Simulation summary

Cs₂PtSSe in Imm2, #44 was studied in hybrid DFT (HSE06), where its volume equals 31.0 Å³/atom.